DFT results

DD-r2SCAN run on monoclinic ZrO₂ (P2₁/c), Cl_{O}-v_{O} associate, most favourable atomic arrangement for each defect charge (remark: not checked against measurements) finished: Ω_rel for q = +3 with E_F at the valence-band maximum = 8.4 Å3, relaxation volume of the defect with charge +3, electron chemical potential at the CBM = 9.3 Å3, rate of change of the formation energy with equibiaxial tensile strain in (001), charge +3, Fermi level at the top of the valence band = -111 meV/%, slope of defect formation energy vs. tensile strain, uniaxial stress along [100], charge +3, Fermi level at the valence band edge = -9 meV/%
HSE06 run on 2H-AlN, O_{N}-Si_{Al} associate, most favourable atomic arrangement for each defect charge (remark: not checked against measurements) finished: Ω_rel for q = -1 with E_F at the valence-band maximum = 3.2 Å3, relaxation volume of the defect with charge -1, electron chemical potential at the CBM = -3.8 Å3, rate of change of the formation energy with equibiaxial tensile strain in (001), charge -1, Fermi level at the top of the valence band = -111 meV/%, minimum ∂E_form/∂ε over orientations, uniaxial tension along [100] with lateral relaxation, charge state -1, Fermi level at E_v = -59 meV/%, max. dE_f/dε over orientations (uniaxial stress ∥ [100], tensile ε > 0, q = -1, E_F = E_VBM) = 0 meV/%
r²SCAN run on HfO2 (Pca21), Si on Hf's site, in its lowest form at each charge (remark: not checked against measurements) finished: Ω_rel for q = +1 with E_F at the valence-band maximum = -2.4 Å3, relaxation volume of the defect with charge +1, electron chemical potential at the CBM = -0.7 Å3
r²SCAN run on zinc blende Si₀.₅Ge₀.₅, Co_{Si} center, ordered alloy, ground-state structure in each charge state (remark: not checked against measurements) finished: V_rel (q = 0) = -4.1 Å3, min. slope of formation energy vs. (001) biaxial tensile strain across orientational variants of the defect, charge 0 = -12 meV/%, biaxial strain coefficient of the defect formation energy ((001) plane, tensile positive), highest value over all orientations, charge state 0 = 107 meV/%, dE_f/dε for uniaxial stress ∥ [110] (ε > 0 in tension, q = 0, min. over orientations) = -6 meV/%, highest slope of formation energy vs. tensile strain among defect orientations, uniaxial stress along [110], charge 0 = 52 meV/%